Computed values

According to r2SCAN+rVV10, Y$_4$GeTe$_3$ (space group Cmmm, orthorhombic) (face: (2 0 1)) has a surface energy of the most stable (201) termination of 0.69 J/m^2 and a work function Φ of the (201) surface (lowest-energy termination) of 3.15 eV.